Computed values

Formula  Symmetry  Method  Conduction-band effective mass [m₀]
S6ScY3  Pnnm, orthorhombic  r2SCAN  0.48
CaMg2MnS4  I4/mmm  r2SCAN  0.71
LiCrSnCl6  P-31c  r2SCAN+U  2.30
AgB2O6Sr2  C2/m, monoclinic  r2SCAN  1.20
GdKNiO3  Cmcm, orthorhombic  r2SCAN+U  7.30
RbTl2ZnCl5  I4/mcm  r2SCAN+rVV10  0.66
C28H32MnN10O8  P-1  r2SCAN+rVV10  24.00
HgO6Ru2  P-31m, trigonal  r2SCAN  3.30
BaTe2  Pnma, orthorhombic  r2SCAN+rVV10  0.56
Ca4Bi6O13  Amm2  r2SCAN  0.39
CuMnRbTe2  I-4m2, tetragonal  r2SCAN+rVV10  1.10
FHK  C2/m, monoclinic  r2SCAN+rVV10  1.30
CeClTe  P4/nmm, tetragonal  r2SCAN+rVV10  1.50
AgKO8S2  P-1, triclinic  r2SCAN  11.00
Cl6MnPdTl  P1, triclinic  r2SCAN+U+rVV10  4.10
Cl3GaHg  P2_1, monoclinic  r2SCAN+rVV10  0.75
O12PoY6  R-3, rhombohedral  r2SCAN  1.40
C6H11Cl2N3O10  P-1, triclinic  r2SCAN+rVV10  18.00
Ag2HgI4  P-42m, tetragonal  r2SCAN+rVV10  0.28
PdIn10S10  Pbam  r2SCAN+rVV10  0.16
BiO8V2Y  I-4m2, tetragonal  r2SCAN  1.70
AgAsO4Pb  P-1, triclinic  r2SCAN  0.79
As3CeZn3  Ama2, orthorhombic  r2SCAN  0.64
CdCl6Li2Sr  C2/c, monoclinic  r2SCAN+rVV10  0.65
CuP10  P-1, triclinic  r2SCAN+rVV10  0.61
C10H11BrO3  Cc  r2SCAN+rVV10  19.00
YFeO3  P63/mmc  r2SCAN+U  5.70
C4H9CaCl2N3O11  P-1, triclinic  r2SCAN+rVV10  7.50
C6CrK3N6  P2_1/c, monoclinic  r2SCAN  3.60
Rb2KAgO  P4/mmm  r2SCAN+rVV10  0.37
HfMn2Te4  C2/m, monoclinic  r2SCAN+rVV10  0.25
AgScF5  Immm  r2SCAN  13.00